β-Si3N4(0001) with 6.0 NH2 and 6.0 NH per nm², band of the antisymmetric deformation of CH3 bonded to Si (2 modes per cell) at the reacting site after the step N-H* + SiMe2(NMe2)2 → N-SiMe(NMe2)2* + CH4, 1.5 nm² cell
functional: rev-vdW-DF2
remark: such values missed their lab check in r2SCAN+rVV10; the product may have lower forms
intensity-weighted mean harmonic frequency: 1414 1/cm

otherwise H-covered Si(001)-2×1, band of the antisymmetric deformation of SiH3 bonded to Ge (2 modes per cell) at the reacting site after the step SiH3Cl(g) → SiH3* + Cl* (at neighbouring atoms of two dimers in one row (bare Ge and bare Ge)), 2.4 nm² cell
functional: r²SCAN+rVV10
remark: the product may have lower forms
intensity-weighted mean harmonic frequency: 935 1/cm
vibrational wavenumber in the harmonic approximation with hydrogen exchanged for deuterium: 670 1/cm